DFT results

aqueous [Pt(NH3)(OH)4(H2O)], octahedral, singlet
functional: B3LYP-D4/C-PCM with 12 explicit outer waters
mean Pt–N(ammine) distance: 2.058 Å
mean platinum–oxygen distance for coordinated OH⁻: 2.016 Å
Pt–water bond distance (avg.): 2.060 Å
number of H-bonds donated to outer-shell waters: 7
H-bond count with outer waters (solute as acceptor): 7